Simulation summary

Task: estimate the LAK on r2SCAN geometries result for a Ga atom (neighbours O at 1.83, 1.84 and 1.90 Å; H at 1.79 Å; nearest metal Ga at 2.97 Å; 1.79 Å from the defect) with the most spin in its sphere at an O vacancy holding two H (charge +1; as H2; the missing O was bonded to 4 Ga; nearest metals Ga at 1.9 Å, Ga at 2.2 Å, Ga at 2.3 Å, Ga at 2.3 Å and Ga at 3.3 Å) in amorphous ternary oxide containing indium and gallium in a mole ratio of 1 to 2 (remark: a learned potential made the glass; this form is never the stable one in HSE06).
Answer: integrated s spin density within the atom's PAW sphere 0.095 electrons, on-site p spin magnetisation within the PAW radius 0.102 electrons and net spin of d character in the atom's projector augmented-wave sphere 0.008 electrons

Q: What does DFT (r2SCAN) give for an In atom (neighbours O at 2.10, 2.16, 2.18, 2.19, 2.20 and 2.34 Å; nearest metal Zn at 3.11 Å; 3.91 Å from the defect) at interstitial H (charge 0; as H on metal; nearest metals Zn at 1.7 Å, In at 1.8 Å, Zn at 2.7 Å, Ga at 3.3 Å and In at 3.4 Å) in In-Ga-Zn oxide (amorphous, 1:1:2 metal atomic ratio) (remark: a learned potential made the glass; the structure isn't a minimum in HSE06; this form is never the stable one in HSE06)?
A: The integrated s spin density within the atom's PAW sphere is -0.004 electrons, the on-site p spin magnetisation within the PAW radius is -0.003 electrons and the net spin of d character in the atom's projector augmented-wave sphere is 0.003 electrons.

Q: What does DFT (r2SCAN) give for an In atom (neighbours O at 2.11, 2.15, 2.17, 2.17, 2.21 and 2.34 Å; nearest metal Zn at 3.06 Å; 5.49 Å from the defect) at an O vacancy holding one H (charge 0; as H on metal; the missing O was bonded to 1 In and 3 Zn; nearest metals In at 1.6 Å, Zn at 2.2 Å, Zn at 2.3 Å, Zn at 3.0 Å and In at 3.2 Å) in amorphous InGaZnO4 (remark: a learned potential made the glass; it may ionize in a larger cell; this form is never the stable one in HSE06)?
A: The integrated s spin density within the atom's PAW sphere is 0.007 electrons, the on-site p spin magnetisation within the PAW radius is 0.003 electrons and the net spin of d character in the atom's projector augmented-wave sphere is 0.001 electrons.

Task: estimate the LAK on r2SCAN geometries result for a Ga atom (neighbours O at 1.81, 1.84 and 1.85 Å; nearest metal In at 2.83 Å; 1.6 Å from the defect) at an O vacancy (charge +1; the missing O was bonded to 2 In and 1 Ga; nearest metals Ga at 1.6 Å, In at 2.0 Å, Zn at 3.2 Å, Zn at 3.3 Å and In at 3.3 Å) in In-Ga-Zn oxide (amorphous, 5:1:6 metal atomic ratio) (remark: a learned potential made the glass; this form is never the stable one in HSE06).
Answer: integrated s spin density within the atom's PAW sphere 0.037 electrons, on-site p spin magnetisation within the PAW radius 0.078 electrons and net spin of d character in the atom's projector augmented-wave sphere 0.016 electrons

Q: What does LAK on r2SCAN geometries give for an O atom (neighbours Ga at 1.87 Å (which has 4 O), Ga at 2.03 Å (6 O), Zn at 2.11 Å (4 O), In at 2.28 Å (4 O); 4.24 Å from the defect) at an O vacancy holding one H (charge 0; as H on metal; the missing O was bonded to 1 In and 2 Ga; nearest metals Ga at 1.9 Å, In at 2.6 Å, Ga at 2.7 Å, In at 3.0 Å and In at 3.6 Å) in In-Ga-Zn oxide (amorphous, 1:2:1 metal atomic ratio) (remark: a learned potential made the glass; this form is never the stable one in HSE06)?
A: The integrated s spin density within the atom's PAW sphere is 0.007 electrons and the on-site p spin magnetisation within the PAW radius is 0.067 electrons.

Q: What does HSE06 on r2SCAN geometries give for a Ga atom (neighbours O at 1.87, 1.92, 1.99 and 2.21 Å; nearest metal Ga at 2.89 Å; 1.8 Å from the defect) with the most spin in its sphere at an O vacancy (charge +1; the missing O was bonded to 2 Ga and 1 Zn; nearest metals Ga at 1.8 Å, Zn at 2.0 Å, Ga at 2.7 Å, Ga at 3.5 Å and Ga at 3.6 Å) in amorphous ternary oxide containing gallium and zinc in a mole ratio of 1 to 1 (remark: a learned potential made the glass; this form is never the stable one in HSE06)?
A: The integrated s spin density within the atom's PAW sphere is 0.143 electrons, the on-site p spin magnetisation within the PAW radius is 0.119 electrons and the net spin of d character in the atom's projector augmented-wave sphere is 0.005 electrons.

Q: What does DFT (r2SCAN) give for an H atom (neighbours Zn at 1.69 Å (which has 3 O), Zn at 1.96 Å (4 O); nearest O at 2.34 and 2.52 Å) with the most spin in its sphere at an O vacancy holding two H (charge +1; as two H on metals; the missing O was bonded to 2 In, 1 Ga and 1 Zn; nearest metals In at 2.1 Å, In at 2.1 Å, Ga at 2.3 Å, Zn at 2.8 Å and Ga at 3.3 Å) in In-Ga-Zn oxide (amorphous, 3:1:2 metal atomic ratio) (remark: a learned potential made the glass; this form is never the stable one in HSE06)?
A: The integrated s spin density within the atom's PAW sphere is 0.212 electrons.

Q: What does HSE06 on r2SCAN geometries give for an In atom (neighbours O at 2.10, 2.16, 2.18, 2.21 and 2.48 Å; nearest metal Zn at 3.11 Å; 5.29 Å from the defect) at an O vacancy holding one H (charge 0; as H on metal; the missing O was bonded to 2 In, 1 Ga and 1 Zn; nearest metals Zn at 2.0 Å, In at 2.3 Å, In at 2.3 Å, Ga at 2.3 Å and Ga at 3.3 Å) in amorphous In-Ga-Zn oxide (In:Ga:Zn = 4:1:1) (remark: a learned potential made the glass; it may ionize in a larger cell; this form is never the stable one in HSE06)?
A: The integrated s spin density within the atom's PAW sphere is 0.040 electrons, the on-site p spin magnetisation within the PAW radius is 0.025 electrons and the net spin of d character in the atom's projector augmented-wave sphere is 0.008 electrons.